Computed values

*CH3C(CH2)CH3 → *CH3C(CH)CH3 + *H over Ru(10-15) / harmonic transition-state theory on optB88-vdW//rev-vdW-DF2 (remark: the same calculation in rev-vdW-DF2 missed its lab check on barriers) / log10 of the forward rate coefficient in s⁻¹ at 200 °C 7.3 / log10 of the forward rate coefficient in s⁻¹ at 300 °C 8.3 / log10 of the forward rate coefficient in s⁻¹ at 400 °C 9.0 / log10 of the backward rate constant in site⁻¹ s⁻¹ at 300 °C and unit coverages 7.4 / base-10 logarithm of the reactive sticking coefficient at 300 °C 0.0
the reaction MoOF4* + B* → MoOF3* + BF* on Mo(110) precovered with 23.2 B per nm², 1.12 nm² cell / harmonic transition-state theory on rev-vdW-DF2 (remark: this method missed its lab check on clean surfaces' barriers; the barrier may be too high, as the path starts above the reactants' lowest state; the barrier may be too low, as DFT didn't follow the whole path; DFT didn't follow the whole path; may be too fast, as any rise to the separated fragments isn't counted) / log10 of the forward rate coefficient in s⁻¹ per surface site at 200 °C, for unit coverages of the reactants 5.5 / log10 of the forward rate coefficient in s⁻¹ per surface site at 300 °C, for unit coverages of the reactants 6.8 / log10 of the forward rate coefficient in s⁻¹ per surface site at 400 °C, for unit coverages of the reactants 7.7
CCHCH(O)CHC* → CCHCHO* + CHC* on Ir(111) / harmonic transition-state theory on RPBE//rev-vdW-DF2 / log10 of the forward rate coefficient in s⁻¹ at 200 °C 5.3 / log10 of the forward rate coefficient in s⁻¹ at 300 °C 6.8 / log10 of the forward rate coefficient in s⁻¹ at 400 °C 7.8 / log10 of the backward rate constant in site⁻¹ s⁻¹ at 300 °C and unit coverages 4.8
*H2O → *OH + *H over Rh(111) / harmonic transition-state theory on r²SCAN+rVV10//rev-vdW-DF2 (remark: the same calculation in rev-vdW-DF2 missed its lab check on barriers; the slab's lower magnetic state isn't used) / log10 of the forward rate coefficient in s⁻¹ at 200 °C 3.9 / log10 of the forward rate coefficient in s⁻¹ at 300 °C 5.4 / log10 of the forward rate coefficient in s⁻¹ at 400 °C 6.4 / log10 of the backward rate constant in site⁻¹ s⁻¹ at 300 °C and unit coverages 4.1 / base-10 logarithm of the reactive sticking coefficient at 300 °C -4.2